DFT results

| compound | symmetry | case | method | result | experiment |
|---|---|---|---|---|---|
| Mn2(SO4)3 | C2 | - | r2SCAN+U | mass density 3.21 g cm⁻³ | Mn2(SO4)3 (phase not stated): density = 3.24 g/cm³ (288 K) |
| MgP2 | Pa-3 | - | DFT (r2SCAN) | mass density 2.25 g cm⁻³; energy relative to competing phases 486 meV/atom; energy of cohesion 2.88 eV atom⁻¹; DOS at the Fermi level 0.81 per eV per atom | - |
| CuIn5Po8 | P-42m | - | r2SCAN+rVV10 | mass density 7.44 g cm⁻³; energy relative to competing phases 12 meV/atom | - |
| CaAlSiH | P3m1 | - | r2SCAN+rVV10 | mass density 2.31 g cm⁻³; energy relative to competing phases 4 meV/atom; energy of cohesion 3.76 eV atom⁻¹ | - |
| Cr2TiO8 | C2/m | - | r2SCAN+U | mass density 3.02 g cm⁻³; energy relative to competing phases 16 meV/atom | - |
| Fe2Hf3Ta2O13 | Cm | - | DFT (PBE) | mass density 7.42 g cm⁻³; energy relative to competing phases 73 meV/atom; energy of cohesion 7.00 eV atom⁻¹ | - |
| B20 FeSi | - | no spin | r2SCAN+rVV10 | mass density 6.57 g cm⁻³; energy of cohesion 5.17 eV atom⁻¹ | FeSi (cubic, P213): density = 6.21 g/cm³ |
| Mg2IrAu | Fm-3m | - | DFT (r2SCAN) | mass density 11.50 g cm⁻³; energy of cohesion 3.94 eV atom⁻¹; DOS at the Fermi level 0.36 per eV per atom | - |
| FeCrBr4 | Pc | - | r2SCAN+U+rVV10 | mass density 4.57 g cm⁻³; energy relative to competing phases 7 meV/atom | - |
| La3Re2O10 | C2/m | - | DFT (r2SCAN) | mass density 7.87 g cm⁻³; energy relative to competing phases -34 meV/atom; energy of cohesion 6.54 eV atom⁻¹ | - |
| LiRh2In | Fm-3m | - | DFT (r2SCAN) | mass density 9.22 g cm⁻³; energy of cohesion 4.06 eV atom⁻¹; DOS at the Fermi level 0.51 per eV per atom | - |
| Na2MnN2 | P-3m1 | - | r2SCAN+rVV10 | mass density 3.12 g cm⁻³; energy of cohesion 3.30 eV atom⁻¹; DOS at the Fermi level 0.259 per eV per atom | - |
| PbGe2O6 | C2/m | - | DFT (r2SCAN) | mass density 7.33 g cm⁻³; energy relative to competing phases 42 meV/atom; energy of cohesion 4.57 eV atom⁻¹ | - |
| LiNiO2 | Imma | - | DFT (r2SCAN) | mass density 4.88 g cm⁻³; energy of cohesion 4.52 eV atom⁻¹ | LiNiO2 (layered, R-3m): density = 4.7 g/cm³ |
| Re3Tc | P63/mmc | - | DFT (r2SCAN) | mass density 18.70 g cm⁻³; energy relative to competing phases 3 meV/atom; energy of cohesion 7.22 eV atom⁻¹; DOS at the Fermi level 0.78 per eV per atom | - |
| WRu3Ga2 | P-3m1 | - | DFT (r2SCAN) | mass density 12.40 g cm⁻³; energy relative to competing phases 13 meV/atom; energy of cohesion 5.73 eV atom⁻¹; DOS at the Fermi level 0.15 per eV per atom | - |